DFT results

Compound; Space group; System; Theory; Remark; Result
YPd₂Al; P6₃/mmc; -; HSE12; -; lowest optical-branch frequency at the BZ center (negative for an imaginary mode) 73.50 cm^-1
Zn₇Se₂S₄Te; Cm; -; r2SCAN; -; volume 21.6 Å^3/atom
NiZn5; R32; -; SevenNet-l3i5 (machine-learned potential); without LO-TO splitting; highest-frequency Γ mode without LO–TO splitting 222 cm^-1
WTaMoRu; P4mm; -; r2SCAN; -; "DOS within ~0.2 eV of EF 0.644 states/eV per atom; average electron speed at the Fermi level 3.722 10⁵ m/s; free-carrier plasma energy averaged over all directions 4.021 eV; Drude plasma frequency for light polarized in the basal plane 4.238 eV; c-axis Drude plasma frequency 3.546 eV; mean ρ0 × λ over crystal directions 14.47 10⁻¹⁶ Ω m²"
Pt2CoAl; P4/mmm; -; MACE-MPA-0 (machine-learned potential); without LO-TO splitting; highest-frequency Γ mode without LO–TO splitting 259 cm^-1
Li₃MoO₃F₃; R3; -; LDA; -; formation energy from the elements -2.78 eV atom⁻¹
Ga₃Al₅; Cmmm; -; PBEsol; -; formation energy from the elements 0.02 eV atom⁻¹
MgScTiCSn; Pmmm; uniaxially strained by +1.5% along [010]; LDA; -; "DOS within ~0.2 eV of EF 0.585 states/eV per atom; ΔE vs. the undeformed cell 2.093 meV/atom; applied uniaxial stress (σ > 0 for tension) 2.642 GPa"
Al6Pb5; R-3c; -; r2SCAN; -; lowest optical-branch frequency at the BZ center (negative for an imaginary mode) 19.88 cm^-1
MgZnO2; P3m1; 1 + 1 superlattice; r2SCAN; -; "density 4.271 g/cm^3; average nearest-neighbor distance 1.972 Å; length of lattice vector a 3.261 Å; lattice parameter c 5.137 Å; average distance between Zn and its 4 nearest neighbours 1.983 Å; average distance between Mg and its 4 nearest neighbours 1.967 Å"
CaLa₂TiO₆; R3̄; -; PBEsol; -; volume 13.4 Å^3/atom
Ag₂CdSiSe₂S₂; Pc; -; r2SCAN; -; average electron effective mass 0.17 m_e